Crystal	Symmetry	Method	Mean Bader charge (Na) [e]	Mean Bader charge (Tl) [e]	Mean Bader charge (In) [e]	Mean Bader charge (I) [e]
NaTl₃In₄I₈	R-3m, rhombohedral	r²SCAN+rVV10	0.88	0.57	0.64	-0.64